Calculated properties

With r2SCAN, we obtain for an In atom (bonded to 5 O; to 6 O without the defect; 2.67 Å from the defect) at an O vacancy (charge +2; the missing O was bonded to 2 In, 1 Ga and 1 Zn; nearest metals Ga at 2.0 Å, Zn at 2.0 Å, In at 2.2 Å, In at 2.7 Å and In at 2.8 Å) in low-density amorphous InGaZnO4 (5.53 g/cm³) (remark: such values missed their lab check, which had only other elements; a learned potential made the glass) a ¹¹⁵In NMR quadrupolar coupling parameter C_Q of 142 MHz and a η_Q of 0.31.